## a free-standing (111) film of 5 cation layers cut from non-polar orthorhombic (Pbcn) HfO2, indexed on a 4.9 × 5.7 × 5.2 Å cell, at -1.5% biaxial strain, bare
one-shot HSE06 on r2SCAN+rVV10 orbitals and geometries results
remark: not checked against measurements; the film left that phase as it relaxed, and what it became depends on the search; the k-mesh can miss a band edge
average ionization potential of the two surfaces: 8.10 eV
electron affinity averaged over both surfaces: 2.32 eV
calculated Eg (counting any surface states): 5.77 eV

## SrTiO3 crystallized in a perovskite lattice, (111) film at +0.5% biaxial strain, space group Cc, pseudocubic axes a ≤ b ≤ c
LDA results
remark: the same calculation in r2SCAN+rVV10 missed its lab check; functionals disagree on how polar it is; the cell is polar, so this may be a frozen ferroelectric's response; r2SCAN+rVV10 missed a lab check of how strain shifts anatase's soft mode; omits the quantum motion that keeps real SrTiO3 non-polar
frequency of the soft mode polarized along a: 28 cm⁻¹
soft-mode frequency along the b axis: 28 cm⁻¹
c-axis soft-mode frequency: 28 cm⁻¹
proportion of the ionic dielectric response along a arising from the soft phonon: 0.16
fractional soft-mode contribution to ε_ion along b: 0.11
soft-mode dielectric strength normalised to the sum over all polar phonons (E ∥ c): 0.11

## SiH-Si + OH⁻ reaction in water (Si-Si dimer bond cleavage, H-capped nine-atom Si(100) cage model of silicon), 3 additional explicit waters, etchant concentration 1 mol/L, direct mechanism with no adduct formation, alternative to the lowest-energy path located
PBE0-D3(BJ)/SMD//B3LYP-D4 results
remark: this method missed its lab check
Gibbs free energy barrier at 25 °C (largest rise from the reactants or any preceding minimum): 62.2 kJ mol⁻¹

## N2 adsorbed on hydroxylated α-quartz SiO2(0001) with 9.7 geminal OH groups per nm², molecular adsorption, coverage 0.70 nm⁻²
r2SCAN+rVV10 results
closest-contact distance between adsorbate N and surface Si atoms not bonded to each other: 3.53 angstrom
largest adsorption-induced change in N-N bond length: 0.000 angstrom

## gas-phase dissociation CoCl2(NCMe) → CoCl2 + MeCN, NCMe: acetonitrile
B2GP-PLYP-D3(BJ)//ωB97X-D3(BJ) results
remark: not checked against measurements
0 K bond dissociation energy: 0.91 eV

## gas-phase reaction Si(CH3)3(NHSi(CH3)3) + SiH3OH → Si(CH3)3(OSiH3) + Si(CH3)3(NH2), second reactant: a molecular model of a lone silanol, in its smallest model; surface modeled: silica
transition-state theory with Eckart tunneling on PW6B95-D3(BJ)//ωB97X-D3(BJ) results
remark: not checked against measurements
log10 of the bimolecular rate constant in cm³/(molecule·s) at 100 °C (high-pressure limit): -26.3
log10 of the bimolecular rate constant in cm³/(molecule·s) at 200 °C (high-pressure limit): -24.1
log10 of the bimolecular rate constant in cm³/(molecule·s) at 300 °C (high-pressure limit): -22.6
log10 of the bimolecular rate constant in cm³/(molecule·s) at 400 °C (high-pressure limit): -21.6

## Si, Cl interstitial (Cl_i), most stable geometry for each charge state
r²SCAN results
relaxation volume ΔV_rel of the 0 charge state: 18.7 Å3
minimum dE_f/dε over defect orientations for biaxial tensile strain in the (001) plane, charge state 0: -148 meV/%
largest (most positive or least negative) strain derivative of the formation energy among defect orientations, (001) biaxial tension, q = 0: -141 meV/%
minimum ∂E_form/∂ε over orientations, uniaxial tension along [110] with lateral relaxation, charge state 0: -126 meV/%
highest slope of formation energy vs. tensile strain among defect orientations, uniaxial stress along [110], charge 0: -6 meV/%

## beta-Si3N4, O–vacancy defect pair (O_N–v_N), most stable geometry for each charge state
DD-r2SCAN results
remark: not checked against measurements
relaxation volume ΔV_rel of the 0 charge state: -0.5 Å3
slope of the defect formation energy versus biaxial strain in the (001) plane (tensile positive) for charge state 0: -77 meV/%
minimum ∂E_form/∂ε over orientations, uniaxial tension along [100] with lateral relaxation, charge state 0: -185 meV/%
highest slope of formation energy vs. tensile strain among defect orientations, uniaxial stress along [100], charge 0: 168 meV/%

## hcp Ru in P63/mmc, interstitial H, in the lowest form on its migration path
RPBE results
remark: the same calculation in PBEsol missed its lab check
minimum principal component of the elastic dipole tensor (positive = expansive): 4.1 eV
P2, elastic dipole tensor eigenvalue with P1 ≤ P2 ≤ P3 (positive for expansion): 4.1 eV
largest principal value of the elastic dipole tensor (positive for lattice expansion): 4.2 eV

## non-crystalline In–Ga–Zn oxide with [In]:[Ga]:[Zn] = 2:3:1, In atom (neighbours O at 2.04, 2.11, 2.14, 2.20 and 2.25 Å; nearest metal Zn at 3.06 Å; 4.73 Å from the defect) at an O vacancy (charge +1; the missing O was bonded to 1 In, 1 Ga and 2 Zn; nearest metals Zn at 1.9 Å, Zn at 1.9 Å, Ga at 2.0 Å, In at 2.4 Å and In at 3.3 Å)
r²SCAN results
remark: a learned potential made the glass; the structure isn't a minimum in HSE06; this form is never the stable one in HSE06
s-orbital spin population in the atom's PAW sphere: 0.002 electrons
p contribution to the atom's net spin in its projector augmented-wave (PAW) sphere: 0.000 electrons
d contribution to the atomic spin moment inside the PAW sphere: 0.000 electrons

## interstitial H near the interfaces of HfO2 over SiO2 on Si(110), 2.3 Å into the amorphous HfO2 from interface 3, the second interface of SiO2 with HfO2, bonded to 1 O at charge +1, bonded to 3 Hf at charge -1
HSE06 results
remark: one site in one model
net spin magnetic moment in charge state 0: 1 μ_B
nearest-neighbour distance of the H atom (H–Hf), q = 0: 2.317 angstrom
intrinsic atomic orbital (IAO) partial charge of H in charge state 0: 0.06 e
peak single-atom spin from Hirshfeld population analysis, on H, in the 0 charge state: 0.57 μ_B

## AlCl + H⁺ + 2e⁻ channel in the electron ionization of gas-phase AlHCl
CCSD(T)//ωB97X-D3(BJ) results
remark: not checked against measurements
thermodynamic energy threshold E_thr at 0 K: 15.08 eV

## Al2O3 on cation-terminated In0.5Ga0.5As(001), Ga atom (bonded to 1 H at 1.57 Å, 1 O at 1.86 Å and 2 As at 2.48 to 2.59 Å; 0.5 Å into the In0.5Ga0.5As from the interface) in a stack
HSE06 results
remark: one small model of the interface; the alloy is an ordered stand-in
gallium partial atomic charge (IAO scheme, ground state): 0.48 e

## hydrogen interstitial (H_i) in low-density amorphous InGaZnO4, density 5.53 g/cc, H bound to Zn/In at 1.69/2.43 Å, q = 0, no O closer to H than the one at 2.27 Å
r²SCAN results
remark: a learned potential made the glass
net Bader charge of H: -0.15 e

## bare W(110) surface, butylsilane adsorbed, A = 1.13 nm² per cell
transition-state theory on rev-vdW-DF2//r2SCAN+rVV10 results
remark: this method missed its lab check on desorption
activation energy of non-dissociative desorption at 250 °C (Arrhenius): 3.05 eV
lg(k_des/s⁻¹), molecular desorption, T = 150 °C: -17.7
lg(k_des/s⁻¹), molecular desorption, T = 250 °C: -10.7
lg(k_des/s⁻¹), molecular desorption, T = 350 °C: -6.0
lg(k_des/s⁻¹), molecular desorption, T = 450 °C: -2.7

## 4H-SiC in P63mc, C–H defect pair (C_i–H_i), 4H polytype, charge -1, C1 symmetry, local vibrational mode: the 2nd highest of 7 found about its light atoms, a bend or wag of H across its bond to C
r²SCAN results
remark: further local modes may be missing
proportion of the vibrational mode's kinetic energy localised on the hydrogen of the defect: 0.89
proportion of the vibrational mode's kinetic energy localised on one carbon atom 1.46 Å from the defect's carbon: 0.07
proportion of the vibrational mode's kinetic energy localised on the carbon of the defect: 0.04
inclination to the c axis of the motion of the hydrogen atom in the defect: 59 degrees

## reaction MoO2F2(g) + SiH(CH3)3(g) → Mo(s) + SiF2(g) + 2 CO(g) + 7/2 H2(g) + CH3(g)
ωB97M(2) with measured sublimation enthalpies results
remark: the same calculation in ωB97M-V missed its lab check
heat of reaction at 298 K (ΔH): 4.77 eV

## Al2La in Fd-3m, La interstitial (La_i), in an interstitial hole (non-split), lowest formation energy among the sites found
RPBE + dilute-defect thermodynamics with r2SCAN vibrations results
remark: not checked against measurements
log₁₀ of the thermal-equilibrium defect concentration per lattice site at 400 °C at exact stoichiometry: -39.4
base-10 logarithm of the equilibrium number of defects per lattice site at 400 °C in off-stoichiometric material with 0.2 at.% excess aluminum: -44.8
base-10 logarithm of the equilibrium number of defects per lattice site at 400 °C in off-stoichiometric material with 0.2 at.% excess lanthanum: -32.9

## interstitial fluorine in amorphous indium gallium oxide (In:Ga = 1:1), site where it relaxes to a fluoride ion in the -1 charge state, F coordinated to Ga (1.97 Å) and In (2.24 Å), Fermi level at the CBM, relative to ½F2
r²SCAN results
remark: a learned potential made the glass; not checked against measurements; one site in one model
E_f (q = -1): -3.14 eV

## polar orthorhombic (Pca21) Hf0.5Zr0.5O2 with Dy on 6.25% of the cation sites and compensating vacancies on 1.56% of the O sites, stress-free, one quasi-random Hf15Zr15Dy2O63 cell
r2SCAN+rVV10 results
remark: not checked against measurements
one third of the trace of the optical dielectric tensor: 4.83

## rutile TiO2, Cu atom occupying a Ti lattice site (Cu_Ti), charge +2, spin 5/2, about C1 symmetry, nucleus: O with 1 Cu at 1.97 Å and 2 Ti at 2.13 to 2.16 Å, 1.97 Å from the atom with the most spin, mean of 3 alike
HSE06 results
remark: a lower, rearranged state exists
¹⁷O principal hyperfine coupling constant (smallest in magnitude): -3.44 MHz
principal component of A(¹⁷O) with the second-largest magnitude: 12.9 MHz
oxygen-17 hyperfine interaction tensor eigenvalue farthest from zero: -66.7 MHz
core-polarization contribution to the ¹⁷O isotropic hyperfine coupling constant: 27.1 MHz

## amorphous Ga-Zn oxide (Ga:Zn = 1:1), O atom (bonded to 2 Ga and 2 Zn; to 2 Ga and 1 Zn without the defect; 2.96 Å from the defect) at an O vacancy (charge 0; the missing O was bonded to 2 Ga and 1 Zn; nearest metals Ga at 1.4 Å, Zn at 1.8 Å, Ga at 2.1 Å, Ga at 3.3 Å and Zn at 3.3 Å)
r²SCAN results
remark: not checked against measurements; a learned potential made the glass; with the core hole its sign may differ
initial-state O 1s core-level shift (CLS) from the mean O binding energy in the defect-free film: 0.30 eV
O 1s binding energy shift in the initial-state approximation, relative to the same atom without the defect: -0.25 eV

## clean Mo(110) vs. SiOCH modelled as methylated a-SiO2 with 2.8 Si-CH3/nm² and 1.4 OH/nm², initial uptake of bis(ethylcyclopentadienyl)ruthenium after the inhibitor ethanol (100 Pa; a full layer wherever it stays), partial pressure of the precursor: 10 Pa
transition-state theory on r2SCAN+rVV10 (no better than guessing on published processes) results
remark: this method missed its lab check on sticking probabilities; first steps on ideal surfaces, not a film's selectivity; one patch of a glass that a learned potential made; the slab may have a lower form; this approach missed its lab check on selectivity; uptake on Mo(110) is rough; uptake on SiOCH is rough
log10 of the uptake rate ratio of Mo(110) to SiOCH at 250 °C: 9.0
log10 of the uptake rate ratio of Mo(110) to SiOCH at 350 °C: 6.7

## surface-hydroxylated (0001) α-Al2O3 (areal density of bridging OH = 15.3 nm⁻²), F atom (bonded to W) of intact adsorbed WF6, adsorbate coverage of 0.73 per nm²
r2SCAN ΔSCF on r2SCAN+rVV10 geometries results
remark: its lab check passed, but had no case like this; a bond of the surface opens; less sure, as electrons probably drifted into a level that the hole pulls down
F 1s binding energy (referenced to the vacuum level of the adsorbate-free surface, calibrated to one measured line): 690.00 eV

## Cu3Al in Pmmn, 0.2 at.% excess Cu, with the a axis shorter than b
PBEsol + dilute-defect thermodynamics results
remark: the same calculation in r2SCAN missed its lab check on diffusion in compounds
apparent activation energy of b-axis diffusion at 300 °C, Al vacancy mechanism, formation plus migration: 2.29 eV
apparent activation energy of b-axis diffusion at 300 °C, Cu vacancy mechanism, formation plus migration: 1.97 eV
effective activation energy for diffusion along b via the Cu antisite-vacancy pair at 300 °C (formation + migration): 2.08 eV
effective activation energy for diffusion via Cu interstitials along the b axis at 300 °C (formation + migration): 3.18 eV

## the reaction 5 Mo(N(CH3)2)4(g) + 3 SiH4(g) → Mo5Si3(s) + 16 HN(CH3)2(g) + 4 CH3NCH2(g)
ωB97M-V with measured sublimation enthalpies and rev-vdW-DF2's formation energy of the solid results
remark: this method missed its lab check
heat of reaction at 298 K (ΔH): -11.42 eV

## non-crystalline In–Ga–Zn oxide with [In]:[Ga]:[Zn] = 1:1:2, O atom (bonded to 1 Ga and 3 Zn at 1.87 to 2.23 Å), defect-free, melt-quenched sample 1
r²SCAN results
remark: such values missed their lab check; a learned potential made the glass
¹⁷O C_Q: -3.12 MHz
quadrupole asymmetry parameter η: 0.61

## RuAl in Pm-3m, isotropic in-plane tensile strain, (111) orientation, out-of-plane lattice spacing optimized
r²SCAN results
remark: run without spin, though a magnetic state lies lower at the highest stress
strain energy Es at biaxial strain ε = 0.8%: 2.3 meV atom⁻¹
strain energy Es at biaxial strain ε = 2%: 14.1 meV atom⁻¹
strain energy Es at biaxial strain ε = 4%: 54.5 meV atom⁻¹
strain energy Es at biaxial strain ε = 6%: 117.9 meV atom⁻¹
strain energy Es at biaxial strain ε = 8%: 200.8 meV atom⁻¹

## HfO2 in the antipolar Pbca structure with a cation-site Sn doping level of 37.5%, fully relaxed Hf20Sn12O64 supercell, one special quasi-random structure
r2SCAN+rVV10 results
remark: not checked against measurements
calculated Eg (counting any defect levels): 3.56 eV

## the aqueous cleavage of the Zr-O bond of ZrF3-OZr(OH)3 (a cluster model of ZrO2) by H2O2 (keeping its O-O bond), 3 further explicit waters, etchant at 1 mol/L, a path on which the metal first binds the new group
ωB97M-V/SMD//B3LYP-D4 results
remark: this method missed its lab check; includes the metal's uptake of water; the metal may hold too few waters; forms with a further bridge, which can be much lower, were left out
relative Gibbs energy of the pre-reactive complex (25 °C, separated reactants as zero): -63.0 kJ mol⁻¹
G(TS1) − G(separated reactants) for Zr–O formation at 25 °C: -33.7 kJ mol⁻¹
ΔG of the first intermediate (bond unbroken, new non-aqua ligand on the metal) vs. separated reactants at 25 °C: -63.0 kJ mol⁻¹
G_rel of the 2nd TS (H transfer, 25 °C, reference: reactants at infinite separation): -62.6 kJ mol⁻¹
G(INT2) − G(separated reactants) at 25 °C (bond intact, new non-aqua ligand on the metal): -99.9 kJ mol⁻¹
free energy of intermediate 3 with respect to the isolated reactants at 25 °C (bond not yet cleaved, metal bearing a new group other than water): -102.1 kJ mol⁻¹

## bare C54-TiSi2(001), tricarbonyl(trimethylenemethane)ruthenium adsorbed on a full inhibitor layer of acetic acid (bound by AcOH → C2H3O2* + H*; 3.2 per nm²), 1.57 nm² cell, gas at 10 Pa
transition-state theory on rev-vdW-DF2//r2SCAN+rVV10 results
remark: not checked against measurements; the slab has a lower form; with estimated vibrations
log10 of the equilibrium site occupancy (fraction of sites) by the intact molecule at 250 °C, neglecting reactions: -10.4

## O vacancy near the interface of a-HfO2 on ML WSe2, d = 3.5 Å from interface 2 into a-HfO2, local coordination 4 × Hf
HSE06+D3(BJ) results
remark: one site in one model; a metastable level; not converged with the cell's size; this method missed its lab check; includes rebonding
vertical level above valence band of monolayer WSe2 (charge 0 to +1): 0.55 eV
lattice relaxation energy following the vertical 0 → +1 transition: 1.11 eV
total mass-weighted displacement, +1/0: 5.3 amu^½ Å